Calculated properties

Calculations on ordered CdS0.6Te0.4 (R3m, #160) with PBEsol yield a mean atomic volume of 28.2 Å³/atom.